{"compound": "the reaction Ru(OH)* + H* → Ru* + H2O* on Ru(10-11)", "method": "rev-vdW-DF2", "remark": "this method puts whole depositions too far uphill", "reaction energy at infinite separation of the adsorbed species [eV]": 0.99}
{"compound": "CH3CH(CH2)NC(CH3)NCH(CH3)CH3 loss from surface-bound Co(CH3CH(CH2)NC(CH3)NCH(CH3)CH3), with both fragments remaining adsorbed, on Co/Si-terminated CoSi(100)", "method": "r2SCAN+rVV10//rev-vdW-DF2", "remark": "this method puts whole depositions too far uphill; the energy of spin polarization is rev-vdW-DF2's; the slab's lower magnetic state isn't used", "reaction energy at infinite separation of the adsorbed species [eV]": 0.57}